Simulation summary

K2TiAt6 (Fm-3m, No. 225)
functional: r2SCAN+rVV10
field gradient Vzz (K): 0.00 ×10²¹ V/m²
field gradient Vzz (Ti): 0.00 ×10²¹ V/m²
field gradient Vzz (At): 62.3 ×10²¹ V/m²
field gradient's asymmetry (At): 0.00

TlCrBrCl2 (P4/mmm)
functional: r2SCAN+U+rVV10
volume: 25.3 Å³ per atom

Ag3TeS3Cl (R3m, No. 160)
functional: r2SCAN+rVV10 shifted to the HSE06 gap
refractive index at 589 nm (across c): 2.84
refractive index at 589 nm (along c): 2.55

Ti2MoAu (P4/mmm)
functional: DFT-r2SCAN
shear modulus: 46.2 GPa
Young's modulus: 127 GPa
Poisson ratio: 0.38
density: 9.94 g/cm³
hydrostatic bulk modulus: 169 GPa
universal anisotropy index: 0.50

β-Ta3Ge
functional: DFT-r2SCAN
nearest neighbours (Ta–Ge): 2.60 Å

Hg4Te2SeS (I-42m, No. 121)
functional: r2SCAN+rVV10
colour CIELAB (L*): 64
colour CIELAB (a*): 1
colour CIELAB (b*): 2
colour CIELAB (C*): 2

FeP4O11 (P21/c, No. 14)
functional: r2SCAN+U
nearest neighbours (P–O): 1.45 Å
nearest neighbours (Fe–O): 2.07 Å

intermetallic YFeSn2 (P-1, No. 2)
functional: DFT-r2SCAN
magnetic moment: 0.00 μB per atom